First-principles data

According to WC, TiTaNb2Mo4 (space group R-3m) (remark: doubtful: it includes the strain energy of another functional's geometry) has a ΔH_f of -0.13 eV atom⁻¹.
At the GGA-PBEsol level, TiNbRh2Pt2Zn2 (space group C222, No. 21) shows a ΔH_f of -0.70 eV atom⁻¹.
According to BEEF-vdW, CaSr3Zn2 (space group P4mm) has a ΔH_f of -0.17 eV atom⁻¹.
At the WC level, MgPt6Pd (space group Fm-3m) shows a ΔH_f of -0.33 eV atom⁻¹.